First-principles data

Compound & Space group & System & Method & Remark & Result \\
\hline
FeCu$_4$Se$_2$S$_2$ & Fmm2 & - & rMS-RPBEl & - & density of states within about 0.4 eV of the Fermi level 0.356 states/eV per atom; spin polarisation near the Fermi level 55.22 %; largest spin moment on one atom 3.198 μB \\
Co$_3$Cu$_5$ & P2/m & - & HSE06 & - & density of states within about 0.4 eV of the Fermi level 0.272 states/eV per atom; spin polarisation near the Fermi level -24.34 %; largest spin moment on one atom 2.067 μB \\
MgSc$_4$RuGa$_2$ & R$\bar{3}$m & Ga$_{\mathrm{Ru}}^{×}$ center, supercell size: 32 atoms & r²SCAN+rVV10 & - & density of states within about 0.4 eV of the Fermi level 0.398 states/eV per atom \\
Zr$_3$B$_4$ & Immm & - & HSE03 & - & density of states within about 0.4 eV of the Fermi level 0.382 states/eV per atom \\
YSi2 & P6/mmm & Na substituting for Si, 4.17% Na & r2SCAN & - & density of states within about 0.4 eV of the Fermi level 0.445 states/eV per atom \\
Pd$_3$AgZn & C2/m & V$_{\mathrm{Ag}}^{×}$ center, supercell size: 30 atoms & r²SCAN+D3(BJ) & - & density of states within about 0.4 eV of the Fermi level 0.427 states/eV per atom \\
CaHf3N4 & P63/mmc & neutral Hf interstitial, 48-atom cell & MS-B86bl & - & density of states within about 0.4 eV of the Fermi level 0.243 states/eV per atom \\
SnSi$_7$ & P2$_1$/m & Al$_{\mathrm{Sn}}$ center, Al doping level: 12.5% & optB88-vdW & - & density of states within about 0.4 eV of the Fermi level 0.128 states/eV per atom \\
Mg2Rh3In & Cmmm & neutral Mg-on-Rh antisite (next to 2 In and 6 Mg), 54-atom cell & HISS & - & density of states within about 0.4 eV of the Fermi level 0.264 states/eV per atom \\
protactinium(IV) oxide (PaO$_2$) & Fm$\bar{3}$m & - & r2SCAN & - & density of states within about 0.4 eV of the Fermi level 0.877 states/eV per atom \\
ruthenium oxide (RuO$_2$) & Pa$\bar{3}$ & vanadium-for-Ru substitution, 1/8 substitution & AM05 & - & density of states within about 0.4 eV of the Fermi level 0.634 states/eV per atom \\
WHg$_2$TlF$_6$ & Immm & O$_{\mathrm{F}}$ center (site 1 of 2), 1/18 substitution & HSE06 & - & density of states within about 0.4 eV of the Fermi level 0.242 states/eV per atom \\
Mn2ZnGa & Fm-3m & Ni substituting for Mn, 1 in 16 & r2SCAN & - & density of states within about 0.4 eV of the Fermi level 0.472 states/eV per atom; spin polarisation near the Fermi level -31.81 %; net spin moment of the cell 52.6 μB; largest spin moment on one atom 3.749 μB \\
Ti$_2$Cr$_2$AlC$_3$ MAX phase & - & - & MS0 & - & density of states within about 0.4 eV of the Fermi level 0.388 states/eV per atom; spin polarisation near the Fermi level 32.54 %; largest spin moment on one atom 1.961 μB \\
Sc$_5$Ag$_4$In & P4/mmm & - & r²SCAN+D3(BJ) & - & density of states within about 0.4 eV of the Fermi level 0.833 states/eV per atom \\
MoIr$_4$Cu$_3$Al$_4$ & C2 & - & r²SCAN+SOC & - & density of states within about 0.4 eV of the Fermi level 0.456 states/eV per atom \\
CaTaAs2 & R-3m & - & HISS & - & density of states within about 0.4 eV of the Fermi level 0.372 states/eV per atom \\
NbPd$_5$ & C2/m & - & rev-vdW-DF2 & - & density of states within about 0.4 eV of the Fermi level 0.806 states/eV per atom \\
TiSiNbGe$_3$ & C2 & - & rev-vdW-DF2 & - & density of states within about 0.4 eV of the Fermi level 0.346 states/eV per atom \\
TiW$_2$MoAl$_{12}$ & Pmm2 & V$_{\mathrm{Al}}^{×}$ center (site 7 of 8), supercell size: 32 atoms & r2SCAN & - & density of states within about 0.4 eV of the Fermi level 0.266 states/eV per atom \\
YRuZn$_2$ & I4/mmm & - & optPBE-vdW & - & density of states within about 0.4 eV of the Fermi level 0.376 states/eV per atom \\
AlB2-type chromium diboride & - & P$_{\mathrm{B}}$ center, P doping level: 25% & HISS & - & density of states within about 0.4 eV of the Fermi level 0.126 states/eV per atom; spin polarisation near the Fermi level -27.87 %; net spin moment of the cell 6.008 μB; largest spin moment on one atom 3.239 μB \\
Ta$_4$VMoC$_4$ & P$\bar{1}$ & v$_{\mathrm{C}}^{×}$ center (next to 1 Mo, 3 Ta and 2 V), supercell size: 30 atoms & PBEsol & - & density of states within about 0.4 eV of the Fermi level 0.450 states/eV per atom \\
Zr$_2$Pd$_3$Te$_{10}$ & P$\bar{1}$ & - & r²SCAN-L & doubtful: the average over energy may be far from the value at the Fermi level itself, and can even change the other way & density of states within about 0.4 eV of the Fermi level 0.487 states/eV per atom \\